{"compound": "Ca2AsBr(10-14) surface", "space_group": "R-3m", "method": "r2SCAN+rVV10", "surface energy per unit area [J/m2]": 0.55}